Simulation summary

[r²SCAN+U+rVV10] rhombohedral RbFeCO6Se (R3, no. 146): volume = 13.9 Å³ per atom